Computed values

HSE06 ΔSCF on r2SCAN+rVV10 geometries run on clean (101̄0)-oriented AlN surface, surface Al atom (bonded to 3 N, and to C of the adsorbate; 0.1 Å above the adsorbate-free surface's top heavy atom) beside reacted AlMe3 (split into C2H6Al (on Al and N) and CH3 (on Al)), coverage 1.08 × 10¹⁴ cm⁻² (remark: its lab check passed, but had no case like this; its calibration, in a metal, may not carry over; other products may be lower) finished: Al 2p3/2 binding energy (referenced to the vacuum level of the adsorbate-free surface, calibrated to one measured line) = 77.34 eV
HSE06 ΔSCF on r2SCAN+rVV10 geometries run on bare α-Al2O3(0001), surface Al atom (bonded to 3 O, and to F of the adsorbate; 0.4 Å above the adsorbate-free surface's top heavy atom; one of 2 alike) beside reacted NF3 (split into NO (with O from the slab, with no bond to the surface) and 3 × F (on Al)), coverage 0.73 per nm² (remark: its lab check passed, but had no case like this; its calibration, in a metal, may not carry over; other products may be lower) finished: Al 2p3/2 binding energy (referenced to the vacuum level of the adsorbate-free surface, calibrated to one measured line) = 78.14 eV